DFT results

formula & symmetry & case & functional & remark & result \\
\hline
Ni$_2$SnCuIn$_2$ & P3m1 & - & r2SCAN & - & electronic density of states near the Fermi level (within about 0.2 eV) 0.541 states/eV per atom \\
Al$_3$NbMo$_4$ & P4/mmm & under biaxial strain of -0.5% in the (100) plane & mTASK & - & electronic density of states near the Fermi level (within about 0.2 eV) 0.505 states/eV per atom \\
Lu$_2$VNiO$_6$ & R$\bar{3}$ & - & PBEsol & doubtful & electronic density of states near the Fermi level (within about 0.2 eV) 0.414 states/eV per atom; degree of spin polarisation around E$_F$ -99.97 %; largest single-site spin moment (m$_{max}$) 1.365 Bohr magnetons \\
Co4Ni2Pd3 & Immm & - & PBEsol & - & electronic density of states near the Fermi level (within about 0.2 eV) 0.822 states/eV per atom; degree of spin polarisation around E$_F$ -65.35 %; largest single-site spin moment (m$_{max}$) 1.843 Bohr magnetons \\
IrRh$_2$Fe$_3$Pt$_2$ & Fmmm & at the lattice parameters of IrRh$_2$Fe$_3$Co$_2$ & LDA & - & electronic density of states near the Fermi level (within about 0.2 eV) 1.239 states/eV per atom; degree of spin polarisation around E$_F$ 3.74 %; largest single-site spin moment (m$_{max}$) 2.457 Bohr magnetons \\
VAu & P4/mmm & uniaxial [001] strain of -1.5% & OFR2 & - & electronic density of states near the Fermi level (within about 0.2 eV) 1.284 states/eV per atom; mean Fermi velocity ⟨v$_F$⟩ 3.345 10⁵ m/s; ΔE vs. the undeformed cell 1.207 meV/atom; stress along the uniaxial loading direction (positive for tension) -1.281 GPa \\
CaLaPt$_2$Si$_4$ & Amm2 & - & r2SCAN & - & electronic density of states near the Fermi level (within about 0.2 eV) 0.376 states/eV per atom; Voigt–Reuss–Hill shear modulus 53.34 GPa; Hill Young's modulus E$_H$ 138.6 GPa; Voigt-Reuss-Hill Poisson ratio ν$_{VRH}$ 0.299; v$_L$ (polycrystal) 5.028 km/s; transverse elastic wave velocity in the polycrystal 2.691 km/s \\
LaTiNi$_2$Ge$_2$ & P$\bar{3}$m1 & - & LAK & - & electronic density of states near the Fermi level (within about 0.2 eV) 0.578 states/eV per atom \\
ordered TiP$_{0.5}$Sb$_{0.5}$ & P6$_3$/mmc & uniaxial [11$\bar{2}$0] strain of +1% & LDA+SOC & - & electronic density of states near the Fermi level (within about 0.2 eV) 0.341 states/eV per atom; ΔE vs. the undeformed cell 0.853 meV/atom; stress along the uniaxial loading direction (positive for tension) 1.543 GPa \\
LiCu$_2$F$_6$ & P321 & - & LAK & - & electronic density of states near the Fermi level (within about 0.2 eV) 0.252 states/eV per atom; degree of spin polarisation around E$_F$ -100 %; largest single-site spin moment (m$_{max}$) 1.042 Bohr magnetons \\
Ta$_2$Nb$_2$Ru$_5$ & Immm & - & SCAN+rVV10 & - & electronic density of states near the Fermi level (within about 0.2 eV) 0.832 states/eV per atom \\
Mn$_5$Ir$_4$ & I4/mmm & under an applied pressure of 12 GPa & vdW-DF-cx & not the ground state & electronic density of states near the Fermi level (within about 0.2 eV) 1.235 states/eV per atom; degree of spin polarisation around E$_F$ 4.08 %; largest single-site spin moment (m$_{max}$) 1.702 Bohr magnetons \\